First-principles data

Q: What does HSE06 + spin-orbit coupling give for electrons in Ba₈SrB₆N₁₂ in Pm3̄m, #221?
A: The Seebeck coefficient at 600 K and a carrier concentration of 1e+18 cm⁻³ is -503 μV K⁻¹, the Seebeck coefficient at 600 K and a carrier concentration of 1e+19 cm⁻³ is -311 μV K⁻¹, the Seebeck coefficient at 600 K and a carrier concentration of 1e+20 cm⁻³ is -166 μV K⁻¹ and the Seebeck coefficient at 600 K and a carrier concentration of 1e+21 cm⁻³ is -90 μV K⁻¹.